{"formula": "Ba4Ge2Te5Se3", "sg": "P1, No. 1", "xc": "DFT-HSE06", "calculated electronic band gap [eV]": 1.52}